First-principles data

Q: What does HSE06@PBE give for a sheet of InTe (on the lattice of InSe)?
A: The ionization energy is 5.3 eV.

Task: estimate the HSE06@PBE result for a sheet of Bi2Te2Se (-0.75% biaxial strain in its plane).
Answer: ionization energy 5.4 eV

Q: What does PBE give for a sheet of InS (on the lattice of InSe)?
A: The ionization energy is 6.3 eV.

Q: What does LAK give for a sheet of Sn3Se5S (-1% biaxial strain in its plane) (remark: doubtful)?
A: The ionization energy is 6.5 eV.